First-principles data

Cl substituting for F in CaNiF6 (R-3) (1 in 24) was studied in CAM-B3LYP, where its calculated width of the largest electronic gap close to E_F equals 6.129 eV and its calculated HOMO-LUMO gap equals 6.129 eV. Co2VSiGe (Cmcm) was studied in HSE06 hybrid DFT (remark: doubtful: the cells may be in different spin or electronic states, so their differences needn't come from the stated change), where its volume equals 13 Å³ per atom. Within TASK, substitutional antimony on the tantalum site (Sb_Ta) (site 2 of 2) in Ta3CrSe8 (P-6m2) (substituted fraction x = 1/9) (remark: not the ground state; doubtful: the cells may be in different spin or electronic states, so their differences needn't come from the stated change) is found to have a N(E) within ~0.4 eV of E_F of 0.524 states/eV per atom, a near-E_F spin polarization of 23.40 % and a total spin magnetic moment of the cell of 7.027 μB. Within PET-OMat-S (machine-learned potential), Ru2PdNi3GeSi2 (Amm2) is found to have an incompressibility of 206 GPa. Within HSE06 hybrid DFT, La2Hf3O9 (I23) is found to have an a of 9.432 angstrom. A neutral tellurium vacancy defect (Vac_Te) (site 2 of 4) in Cd6HgS3Te4 (R3m) (42 atoms per supercell) was studied in DFT (PBEsol), where its mean radial shift ⟨Δr⟩ of the defect's first neighbours (negative if inward) equals -0.510 angstrom and its greatest distance moved by any host atom equals 0.805 angstrom. As substituting for Ge (site 1 of 4) in Sn2Si5Ge7 (I-4m2) (1 in 14) was studied in HSE06 hybrid DFT, where its calculated width of the largest electronic gap close to E_F equals 0.290 eV and its calculated HOMO-LUMO gap equals 0.000 eV. Within rev-vdW-DF2, the (11-20) surface of Sc2InS (R3m) (7.0 Å film) is found to have a N(E) within ~0.2 eV of E_F of 0.867 states/eV per atom. Within r2SCAN+rVV10, Ca substituting for Ba in Ba2SrMgO (P4/mmm) (1 in 12) is found to have a N(E) within ~0.4 eV of E_F of 0.726 states/eV per atom. Within DFT (PBEsol), Sc5Ag4Cd (P4/mmm) is found to have a N(E) within ~0.4 eV of E_F of 1.014 states/eV per atom. Within HSE06+D3, a 2D slab of YFBr2 (Immm) (layer count 1) is found to have a cleaving energy of 0.1 J m-2. A neutral Pb interstitial in PbHgZn2Te4 (Pmm2) (32-atom cell, from the pure elements) was studied in r2SCAN+SOC (remark: doubtful: it includes the strain energy of another functional's geometry), where its formation energy equals 1.3 eV. A 2D slab of SrI2 (R-3m) (3-layer slab) was studied in r2SCAN+D3(BJ), where its calculated lowest direct band-gap energy E_dir equals 4.812 eV. Substitutional sulfur on the bromine site (S_Br) in a sheet of LaBrI2 (substituted fraction x = 1/8) was studied in r2SCAN meta-GGA, where its total spin magnetic moment of the cell equals 1 μB and its maximum local spin moment equals 0.668 μB. Neutral antisite bismuth on the lanthanum sublattice (Bi_La) in La2Pd2Bi (P4/mbm) (30 atoms per supercell) was studied in DFT (PBEsol), where its N(E) within ~0.4 eV of E_F equals 0.574 states/eV per atom. a (110)-oriented Ca5Pd4Ag surface (P4/mmm) (film thickness 9.9 Å) was studied in DFT (PBEsol), where its surface energy equals 0.8 J m-2.